DFT results

With DFT-r2SCAN, we obtain for a Zn atom (bonded to 4 O; 3.03 Å from the defect) at interstitial H (charge -1; as H on metal; nearest metals In at 2.0 Å, In at 2.0 Å, In at 2.3 Å, Zn at 3.0 Å and Zn at 3.0 Å) in amorphous multicomponent oxide with In, Ga and Zn cations in a mole ratio of 4:2:3 (remark: such values missed their lab check; a learned potential made the glass; usually not the lowest form at this charge; includes a lasting rearrangement of the glass) a quadrupole coupling C_Q of ⁶⁷Zn of 26.9 MHz and a field-gradient asymmetry η of 0.89.

Calculations on a surface Y atom (bonded to 6 O, and to Cl of the adsorbate; 1.2 Å below the adsorbate-free surface's top heavy atom) beside the adsorbed product of the step O-H* + HfCl4 → O-HfCl3* + HCl on Y₂O₃(111) (bixbyite, hydroxylated, bridging OH: 3.1 nm⁻²) (coverage 0.52 × 10¹⁴ cm⁻²) with HSE06 ΔSCF on r2SCAN+rVV10 geometries (remark: its lab check passed, but had no case like this; its calibration, in a metal, may not carry over; the product may have lower forms; less sure for a transition metal in a compound) yield a core-level Y 3d5/2 binding energy (from the vacuum level of the adsorbate-free surface, calibrated to one measured line) of 160.79 eV.

With ωB97M-V//ωB97X-D3(BJ), we obtain for the gas-phase dissociation MgCpH → MgCp + H (remark: not checked against measurements) a bond dissociation energy at 0 K of 3.15 eV.

Calculations on a Sn atom (in C8H25N4Sn; bonded to 4 N, and to 2 O of the surface) of reacted Sn(NMe2)4 (turned into C8H25N4Sn (with H from the slab, on Hf and O)) on amorphous HfO2 with 6.7 OH per nm² (coverage 0.84 per nm²) with HSE06 ΔSCF on r2SCAN+rVV10 geometries (remark: its lab check passed, but had no case like this; one small patch, and a learned potential made the glass; its calibration, in a metal, may not carry over; other products may be lower) yield a core-level Sn 3d5/2 binding energy (from the vacuum level of the adsorbate-free surface, calibrated to one measured line) of 491.31 eV.

Calculations on the Al_Zr defect in ordered Hf₀.₅Zr₀.₅O₂ in Pc (polar orthorhombic phase, Hf and Zr in alternate (001) planes, charge 0, spin 1/2, about C1 symmetry, nucleus: Zr with 7 O at 2.04 to 2.29 Å, 3.68 Å from the atom with the most spin) with PBEsol on HSE06 geometries (remark: a lower, rearranged state exists) yield a quadrupole coupling eQVzz/h of ⁹¹Zr of -19.1 MHz and a net spin on the atom (in its Voronoi cell) of 0.000 electrons.

With r2SCAN+rVV10//rev-vdW-DF2, we obtain for the dissociation of adsorbed BH into adsorbed B and H on Mo(110) with 8.0 preadsorbed O atoms per nm² (simulation cell of 1.12 nm² in the surface plane) (remark: the same calculation in rev-vdW-DF2 missed its lab check on clean surfaces' barriers; the barrier may be too high, as the path starts above the reactants' lowest state) an activation barrier from the adsorbed reactant of 0.46 eV, a reverse activation barrier from the separately adsorbed products of 0.49 eV and an energy of the transition state less that on the clean surface, both relative to the gas of 0.62 eV.

Calculations on a Ta atom (bonded to 5 N at 2.15 to 2.29 Å and 2 Ta at 2.73 Å; in the electrode's outer plane) in a stack of TaN(001)/amorphous SiO₂/TaN(001) with an excess of 4.0 O atoms nm⁻² with PBEsol ΔSCF on r2SCAN geometries (remark: atoms' shifts narrowly missed their lab check; one small model of the interface) yield a difference of the Ta 4f binding energy from that of gaseous TaF5 (the solid's counted from the Fermi level, and the gas's from the vacuum level) of -11.52 eV, a core-level Ta 4f binding-energy shift (relative to the mean line inside the electrode) of -0.16 eV, an initial-state part of the Ta 4f shift (relative to the mean line inside the electrode) of -0.17 eV and a final-state (screening) part of the Ta 4f shift (relative to the mean line inside the electrode) of 0.01 eV.

With r2SCAN+rVV10, we obtain for the reaction O-H* + PCl3 → O-PCl2* + HCl on dried a-SiO₂ with strained, exposed Si sites and 1.4 free OH/nm² (lateral cell area: 1.45 nm²) (remark: one patch of a glass that a learned potential made; the slab has a lower form) a H-Cl distance at the transition state (a bond that the reaction forms) of 2.14 Å, a P-O distance at the transition state (a bond that the reaction forms) of 2.22 Å, a O-H distance at the transition state (a bond that the reaction breaks) of 0.98 Å, a P-Cl distance at the transition state (a bond that the reaction breaks) of 2.33 Å and a lower bound on the transition state's imaginary frequency of 86 cm-1.